First-principles data

hydroxylated monoclinic ZrO<sub>2</sub>(-111) with 4.5 bridging OH/nm², reaction O-H* + Zr(NMe2)4 → O-Zr(NMe2)3* + HNMe2 (first ligand exchange), 1.33 nm² cell | r2SCAN+rVV10 | r(Zr-O), bond formed, in the product geometry: 2.22 Å
gas-phase dissociative ionization e⁻ + AlH3(py) → AlH2(py) + H⁺ + 2 e⁻, py: pyridine | r2SCAN-D4//ωB97X-D3(BJ) (remark: not checked against measurements) | thermodynamic energy threshold E<sub>thr</sub> at 0 K: 16.78 eV
Ge (germanium) (Fd-3m), O interstitial at the 90° Shockley partial dislocation, Burgers vector 1/6⟨112⟩, line along ⟨110⟩, glide plane (111), core structure: glide set, with the double-period reconstruction, one defect per 16.1 Å of line | HSE06 on r2SCAN geometries (remark: not checked against measurements; an electronic state is unsure) | stable q (core site, E<sub>F</sub> − E<sub>V</sub> = E<sub>g</sub>/2): 0.00 e | most stable charge state in the bulk with the Fermi level at mid-gap: 0.00 e
asymmetric 48.6° grain boundary (2 -5 0)/(-14 -1 8) (Σ87) in CsCl-type RuAl | DFT (r2SCAN) | excess volume per area, ΔV/A: 0.33 Å | min. Al-Al interatomic distance, d<sub>min</sub>: 2.48 Å | min. Al-Ru interatomic distance, d<sub>min</sub>: 2.29 Å | min. Ru-Ru interatomic distance, d<sub>min</sub>: 2.38 Å
β-silicon nitride (P6<sub>3</sub>/m), substitutional Os impurity at the Si site, net spin 1 μB at charge -5 and 0 μB at charge -6 | hybrid DFT (HSE06) (remark: an unsure charge correction; such values missed their lab check) | Franck–Condon relaxation energy in charge state -5 after a vertical transition from charge state -6: 0.64 eV | mean number of phonons emitted (Huang–Rhys factor) on relaxing in charge state -5 from the charge -6 geometry: 11 | effective phonon energy ħΩ in charge state -5, along the -5/-6 configuration coordinate: 46 meV | Franck–Condon relaxation energy in charge state -6 after a vertical transition from charge state -5: 0.65 eV | mean number of phonons emitted (Huang–Rhys factor) on relaxing in charge state -6 from the charge -5 geometry: 11 | effective phonon energy ħΩ in charge state -6, along the -5/-6 configuration coordinate: 47 meV
gas-phase reaction GaH3 + H2S → GaH2(SH) + H2 | transition-state theory on r2SCAN-D4//PBE0-D3(BJ) (remark: not checked against measurements; the barrier from the reactants' complex may be much higher) | log10(k<sub>obs</sub>/s⁻¹) under pseudo-first-order conditions, 100 Pa co-reactant, 200 °C: 2.6 | log10(k<sub>obs</sub>/s⁻¹) under pseudo-first-order conditions, 100 Pa co-reactant, 300 °C: 2.8 | log10(k<sub>obs</sub>/s⁻¹) under pseudo-first-order conditions, 100 Pa co-reactant, 400 °C: 3.0
the aqueous equilibrium [Pd(NO3)(H2O)3]⁺ ⇌ [Pd(NO3)(OH)(H2O)2] + H⁺, ligand, in any protonation state: nitrate | ωB97M-V/C-PCM//B3LYP-D4 with no outer waters and a literature proton hydration energy (remark: the same calculation in ωB97M-V/SMD missed its lab check) | acid dissociation constant (pKa) at 25 °C: -3.2
AlN (aluminum nitride) (P6<sub>3</sub>mc), ordered alloy with gallium at a site fraction x = 1/8 on the aluminum sublattice, wurtzite structure, neutral Al7GaN8 cell of symmetry P3m1 | DFT (PBEsol) | average lattice constant a (per host unit cell): 3.122 Å | average c-axis length normalized to the host unit cell: 5.016 Å
InP(110) + 2.7 H/nm² (adsorbed on the bare surface), removal of one surface atom as InH3(g), 1.47 nm² cell | r2SCAN+rVV10 (remark: not checked against measurements; an upper bound) | ΔE<sub>removal</sub> at the most favorable site found, with any ligands drawn from the surface: 3.95 eV
amorphous In-Ga-Zn-O (In:Ga:Zn = 2:1:1), O atom (bonded to 3 In and 1 Zn; to 2 In and 1 Zn without the defect; 2.54 Å from the defect) at interstitial H (charge -1; as H on metal; nearest metals Zn at 1.6 Å, In at 2.0 Å, In at 2.4 Å, Zn at 2.8 Å and Ga at 3.7 Å) | DFT (r2SCAN) (remark: such values missed their lab check; a learned potential made the glass; usually not the lowest form at this charge; includes a lasting rearrangement of the glass) | ¹⁷O quadrupole coupling C_Q (eQV_zz/h): 3.36 MHz | EFG asymmetry parameter η: 0.65
gas-phase ion-pair formation e⁻ + Si(OMe)2(OiPr) → Si(OMe)2⁺ + OiPr⁻ + e⁻ | PBE0-D3(BJ)//ωB97X-D3(BJ) (remark: not checked against measurements) | thermodynamic energy threshold E<sub>thr</sub> at 0 K: 9.66 eV
Li<sub>2</sub>ZnGe (P6<sub>3</sub>/mmc), r2SCAN structure | HSE06 + Boltzmann transport with a constant relaxation time (remark: the same calculation in r2SCAN missed its lab check on Hall coefficients for a constant mean free path; so anisotropic that a polycrystal's value can lie far from the mean) | ordinary low-field Hall coefficient R<sub>H</sub> for B ∥ a at 295 K (negative for electrons): -37.3 ×10⁻¹⁰ m³/C | low-field ordinary Hall coefficient R<sub>H</sub> at 295 K for B ∥ c: 9.11 ×10⁻¹⁰ m³/C | directionally averaged low-field Hall coefficient R<sub>0</sub> at T = 295 K: -21.8 ×10⁻¹⁰ m³/C
α-cristobalite SiO2(101) with 4.9 single silanols per nm², C atom (bonded to 3 H and C; one of 4 alike) of intact adsorbed Ti(OEt)4, coverage 0.61 per nm² | PBEsol ΔSCF on r2SCAN+rVV10 geometries (remark: its lab check passed, but had no case like this) | binding energy E<sub>b</sub> of the carbon 1s level with respect to the vacuum level of the surface without adsorbates (calibrated to one measured line): 289.99 eV
the reaction Cu(acac)2* → Cu(CH3C(O)CHC(CH2)O)(acac)* + H* on Al-terminated θ-CuAl2(001) precovered with 21.9 Cu per nm², 1.83 nm² cell, acac: acetylacetonate | r2SCAN+rVV10//rev-vdW-DF2 (remark: the same calculation in rev-vdW-DF2 missed its lab check on clean surfaces' barriers; counts from the reactant's rearranged layer; the top may be too high, as its layer is in a higher form than the reactant's; the layer is metastable) | transition-state energy relative to the gas-phase reactant: -3.41 eV
formation of the Co(PF<sub>3</sub>)<sub>2</sub>⁻ product ion from gas-phase Co(PF<sub>3</sub>)<sub>3</sub>⁻ by PF<sub>3</sub> loss | ωB97M-V//ωB97X-D3(BJ) (remark: not checked against measurements; the double hybrid and the other functionals disagree; a ground state's spin is unsure; spin-contaminated) | dissociation energy at 0 K: 2.50 eV
reaction [MoO<sub>2</sub>(OH)<sub>2</sub>(H<sub>2</sub>O)] + C<sub>6</sub>H<sub>5</sub>NO<sub>2</sub> ⇌ [MoO<sub>2</sub>(C<sub>6</sub>H<sub>4</sub>NO<sub>2</sub>)(OH)(H<sub>2</sub>O)] + H<sub>2</sub>O in aqueous solution, ligand, in any protonation state: picolinate | LC-ωPBE-D3(BJ)/SMD//B3LYP-D4 with no outer waters (remark: not checked against measurements, and ωB97M-V/SMD's mean absolute error on binding constants is 8.1 log units) | common logarithm of the reaction equilibrium constant at 25 °C: 5.6